First-principles data

compound; space group; system; method; remark; result
SrAg8Ga4; C2/m; neutral Ag vacancy (14-fold site), 26-atom cell; MS1; -; density of states within about 0.4 eV of the Fermi energy 0.308 states/eV per atom
Na4CdAs2 (11-20); R-3m; t_film = 7.7 Å; r²SCAN; -; E_vac − E_VBM 3.69 eV
thortveitite (scandium disilicate); -; Se_Sc, 1-in-8 replacement; PBEsol; -; "lattice parameter a 6.559 Å; unit-cell edge length b 8.499 Å; cell parameter along the c axis 4.673 Å; average distance from the dopant site to its 6 nearest neighbors 2.273 Å; change in average atomic volume 0.609 %"
V8Ir (110); I4/mmm; t_film = 18.8 Å; r²SCAN; -; density of states within about 0.2 eV of the Fermi energy 1.065 states/eV per atom
HfNb2VO8; Cmmm; N substituting for O (next to 1 Hf and 2 Nb), 1 in 16; r²SCAN; -; "density of states within about 0.4 eV of the Fermi energy 0.210 states/eV per atom; spin polarisation of the electronic states near the Fermi level 80.11 %; net spin magnetic moment per cell 4.999 μ_B; maximum site-projected spin moment 1.871 μ_B"
Zr3CoRh2Cu3Si6; F222; -; MACE-MPA-0 (machine-learned potential); -; "GH 75.25 GPa; Hill-averaged Young's modulus 195.7 GPa; largest normal-mode wavenumber at the simulation cell's Brillouin-zone center 454.9 1/cm; alloy formation enthalpy from the I-4m2 parent compounds ZrRhCuSi2 and ZrCoCuSi2 3.140 meV per atom; ν_VRH 0.300; speed of sound (longitudinal, polycrystalline) 6.213 km s⁻¹"
Ta4N3; Fmmm; -; BEEF-vdW; -; density of states within about 0.4 eV of the Fermi energy 0.328 states/eV per atom
BaLa2O2; I4/mmm; -; MACE-MPA-0 (machine-learned potential); -; lowest optical phonon frequency at Γ (imaginary shown as negative) 38.70 1/cm
SrPdGe3; I4mm; Au_Pd, 1-in-5 replacement; HSE06; -; density of states within about 0.4 eV of the Fermi energy 0.275 states/eV per atom
Fe3Ni5 (11-20); R3m; t_film = 6.2 Å; PBEsol; -; magnetic moment per atom 1.45 μB per atom
Zr7C2N5; P-1; neutral V_Zr (next to 6 N), 28-atom host supercell; SCAN+rVV10; -; density of states within about 0.4 eV of the Fermi energy 0.216 states/eV per atom
Sc2PtPd; Fm-3m; (110) surface, 13.8 Å film; r²SCAN+SOC; -; WF 3.63 eV
rhombohedral arsenic telluride; -; Y_Te (3-fold site), 1-in-21 replacement; r²SCAN+rVV10; -; substitutional energy -2.06 eV
Ga5Al2As3Sb4; Imm2; Si_Ga (next to 3 As and 1 Sb), 1-in-10 replacement; r²SCAN; -; "lattice parameter a 4.266 Å; unit-cell edge length b 29.41 Å; cell parameter along the c axis 5.879 Å; average distance from the dopant site to its 4 nearest neighbors 2.487 Å; change in average atomic volume 0.254 %"
Ca2IrO4; Cmmm; neutral V_O (4-fold site), 28-atom host supercell; r²SCAN; -; maximum atomic displacement in the host lattice 0.107 Å
In7PAs4Sb2; R3m; neutral In vacancy (site 3 of 7), 42-atom cell; HSE06; doubtful; "net spin magnetic moment per cell 0.500 μ_B; maximum site-projected spin moment 0.094 μ_B"